DFT results

Task: estimate the DFT (PBEsol) result for trigonal Pd4CuIn in P3m1 (constrained to the Ag4CuIn lattice).
Answer: average DOS within approximately ±0.2 eV of the Fermi level 1.400 states/eV per atom, spin polarization P close to the Fermi level -19.70 %, unscreened plasma energy averaged over polarisation directions 4.232 eV, intraband plasma energy for polarisation parallel to the basal plane 4.601 eV, c-axis Drude plasma frequency 3.374 eV and directionally averaged resistivity–mean free path product 10.25 10⁻¹⁶ Ω m²

Q: What does DFT (PBEsol) give for orthorhombic CuGe2P3 in Imm2?
A: The volume is 19.0 A^3/atom.